DFT results

PbHfS3 [Pnma] was studied in HSE06, on the structure from r2SCAN+rVV10, where its ion-clamped dielectric constant from the HSE06 hybrid functional equals 9.32.
Within HSE06, on the structure from r2SCAN, La2Ti4O11 [R-3c] is found to have an ion-clamped dielectric constant from the HSE06 hybrid functional of 5.54.